- monoclinic RbLiH₂Br₂Cl₂ in C2, 22% unlike-species pairs, C2 ordering: PET-MAD-S 1.6 (machine-learned potential) energy relative to the C2 order with 67% unlike pairs 6.052 meV/atom
- triclinic Mg₂SiGeP₂As₂ in P1, 50% unlike-species pairs, P1 ordering: PBEsol+D3(BJ) (remark: doubtful: it includes the strain energy of another functional's geometry) energy relative to the C2 order with 67% unlike pairs 3.398 meV/atom